Calculated properties

- slab model of the tetragonal ZrO2 (110) surface (P42/nmc, free-standing, 6 cation layers), indexed in a 3.6 × 3.6 × 5.2 Å basis, double-sided replacement of oxygen with NH, 1 per side per 26 Å² cell: r²SCAN+rVV10 (remark: not checked against measurements; it may have no barrier to the lower form; sensitive to the arrangement of H; only metastable) magnitude of the vacuum potential step across the slab 0.01 eV, shift in bulk-based ionization potential from the bare-slab value (averaged over both surfaces) -0.96 eV
- slab model of the tetragonal HfO2 (101) surface (P42/nmc, free-standing, 5 cation layers), indexed in a 3.6 × 3.6 × 5.2 Å basis, double-sided replacement of oxygen with NH, 4 per side per 45 Å² cell: r²SCAN+rVV10 (remark: not checked against measurements; it may have no barrier to the lower form; sensitive to the arrangement of H; only metastable) magnitude of the vacuum potential step across the slab 0.01 eV, shift in bulk-based ionization potential from the bare-slab value (averaged over both surfaces) -1.64 eV